Simulation summary

| formula | symmetry | method | formation enthalpy [eV/atom] |
|---|---|---|---|
| Ni3O | P6322, #182 | DFT-PBEsol | -0.05 |